Within HSE12, the neutral Sc vacancy (14-fold site) in Sc4ZrO (scandium zirconium oxide) (P-1) (supercell of 36 atoms) is found to have a density of states within about 0.4 eV of the Fermi level of 0.634 states/eV per atom. La2Pt3ZnSn4 (P-4m2) was studied in SCAN, where its density of states within about 0.4 eV of the Fermi level equals 0.375 states/eV per atom. the Ir-Co compound Ir5Co9 (P3m1) was studied in BLYP, where its density of states within about 0.4 eV of the Fermi level equals 1.264 states/eV per atom, its spin polarisation near the Fermi level equals -7.48 % and its largest spin moment on one atom equals 1.641 μB. A neutral Mn-on-Cr antisite in MnCr2TeO8 (Cmmm) (24-atom cell) was studied in hybrid DFT (HSE06) (remark: not the ground state), where its density of states within about 0.4 eV of the Fermi level equals 0.015 states/eV per atom, its net spin moment of the cell equals 19 μB and its largest spin moment on one atom equals 3.290 μB. Within DFT (PBEsol), Sn-site Y in Mn-Sn compound Mn3Sn (P6_3/mmc) (sublattice concentration 1/6) is found to have a density of states within about 0.4 eV of the Fermi level of 1.174 states/eV per atom, a spin polarisation near the Fermi level of 30.81 %, a net spin moment of the cell of 30.01 μB and a largest spin moment on one atom of 1.885 μB. Ti-site Na in B11 TiAu (25% Na-doped) was studied in DFT (r2SCAN), where its density of states within about 0.4 eV of the Fermi level equals 1.012 states/eV per atom. Zr-site Al (site 1 of 2) in Zr2WTi2C5 (zirconium tungsten titanium carbide) (R3m) (sublattice concentration 1/8) was studied in HISS, where its density of states within about 0.4 eV of the Fermi level equals 0.141 states/eV per atom. Within GFN1-xTB (tight binding), TaW2MoSe8 (tantalum tungsten molybdenum selenide) (Cm) is found to have a density of states within about 0.4 eV of the Fermi level of 0.358 states/eV per atom. Within mBEEF, Ba2Ir2S3O (Pm) is found to have a density of states within about 0.4 eV of the Fermi level of 0.423 states/eV per atom. Within DFT (r2SCAN), Ru-site Co in YRu2Ga2B (yttrium ruthenium gallium boride) (P4/mmm) (sublattice concentration 1/8) is found to have a density of states within about 0.4 eV of the Fermi level of 0.351 states/eV per atom. Within DFT (r2SCAN), the neutral Ca vacancy (11-fold site) in Ca-Ga-Al compound Ca4Ga2Al (R-3m) (supercell of 28 atoms) is found to have a density of states within about 0.4 eV of the Fermi level of 0.634 states/eV per atom. Within GAM, Sn-site Ti in delta-AuSn (25% Ti-doped) is found to have a density of states within about 0.4 eV of the Fermi level of 0.775 states/eV per atom. Within r2SCAN+SOC, O-site F in Ra2LaMoO6 (radium lanthanum molybdenum oxide) (I4/mmm) (sublattice concentration 1/18) is found to have a density of states within about 0.4 eV of the Fermi level of 0.487 states/eV per atom. the Li-Cu compound LiCu3 (Pm-3m) was studied in AM05, where its density of states within about 0.4 eV of the Fermi level equals 0.289 states/eV per atom. Within r2SCAN-L, Yb-site Sr in Mg-Yb-Ga compound MgYbGa4 (P-6m2) (sublattice concentration 1/6) (remark: doubtful) is found to have a density of states within about 0.4 eV of the Fermi level of 0.195 states/eV per atom. Sb-site Sn (site 1 of 2) in Sc4Sb3Se (Cmmm) (sublattice concentration 1/12) was studied in DFT (LDA), where its density of states within about 0.4 eV of the Fermi level equals 0.332 states/eV per atom. Within DFT (PBEsol), a neutral Pt interstitial in Mg3Y3PtCuAl (P3) (27-atom cell) is found to have a density of states within about 0.4 eV of the Fermi level of 0.654 states/eV per atom. Within DFT (PBEsol), the neutral In vacancy in Zr-In-Ga compound ZrIn2Ga (P4/mmm) (supercell of 32 atoms) is found to have a density of states within about 0.4 eV of the Fermi level of 0.468 states/eV per atom. Within DFT (r2SCAN), a neutral O vacancy (next to 2 Ni and 1 Te) in Ag3Ni3TeO8 (C2/m) (30-atom cell) is found to have a density of states within about 0.4 eV of the Fermi level of 0.211 states/eV per atom, a net spin moment of the cell of 10 μB and a largest spin moment on one atom of 1.600 μB. Within r2SCAN+D3(BJ)-ATM+SOC, Hf-site Mo (site 1 of 3) in Hf3Ti3VN7 (hafnium titanium vanadium nitride) (R3m) (16.7% Mo-doped) is found to have a density of states within about 0.4 eV of the Fermi level of 0.452 states/eV per atom. Within MN15-L, CrTiHfN3 (chromium titanium hafnium nitride) (P3m1) (remark: not the ground state) is found to have a density of states within about 0.4 eV of the Fermi level of 0.330 states/eV per atom, a spin polarisation near the Fermi level of 8.99 % and a largest spin moment on one atom of 2.981 μB. The neutral vanadium vacancy (site 1 of 2) in HfTiV2O8 (hafnium titanium vanadium oxide) (Imm2) (supercell of 36 atoms) was studied in DFT (PBEsol), where its density of states within about 0.4 eV of the Fermi level equals 0.236 states/eV per atom, its spin polarisation near the Fermi level equals 34.20 %, its net spin moment of the cell equals 0.996 μB and its largest spin moment on one atom equals 0.312 μB. Sr2Ir4InSb3 (strontium iridium indium antimonide) (P-4m2) was studied in DFT (r2SCAN), where its density of states within about 0.4 eV of the Fermi level equals 0.527 states/eV per atom. A neutral H interstitial in Y-Pt-Au-In compound Y3PtAu2In3 (P31m) (supercell of 27 atoms) was studied in DFT (r2SCAN), where its density of states within about 0.4 eV of the Fermi level equals 0.417 states/eV per atom. Within DFT (PBEsol), the Ru-Co-Ni-Al compound Ru4CoNi3Al8 (I4/mmm) is found to have a density of states within about 0.4 eV of the Fermi level of 0.254 states/eV per atom and an energy of mixing from RuCoAl2 and RuNiAl2 in the P4/mmm structure of -9.944 meV/atom. The neutral C vacancy in Nb8CN3 (P-3m1) (supercell of 48 atoms) was studied in DFT (PBEsol), where its density of states within about 0.4 eV of the Fermi level equals 0.494 states/eV per atom. In substituting for Al in Ga4AlAsSb4 (R3m) (1 in 4) was studied in DFT (PBEsol), where its density of states within about 0.4 eV of the Fermi level equals 0.058 states/eV per atom. A neutral Sc vacancy (14-fold site) in Sc9Al3N2 (P-3m1) (28-atom cell) was studied in r2SCAN+rVV10, where its density of states within about 0.4 eV of the Fermi level equals 0.702 states/eV per atom. Ti2Nb2Ge7Si (C2) was studied in optB86b-vdW, where its density of states within about 0.4 eV of the Fermi level equals 0.365 states/eV per atom. Within DFT (PBEsol), the neutral P vacancy in Y2Rh5P2 (yttrium rhodium phosphide) (P4/mmm) (supercell of 36 atoms) is found to have a density of states within about 0.4 eV of the Fermi level of 0.580 states/eV per atom. Within r2SCAN+SOC, Nb3GaC2 (niobium gallium carbide) (P6_3/mmc) is found to have a density of states within about 0.4 eV of the Fermi level of 0.288 states/eV per atom. LaScGa6 (P4/mmm) was studied in DFT (r2SCAN), where its density of states within about 0.4 eV of the Fermi level equals 0.415 states/eV per atom.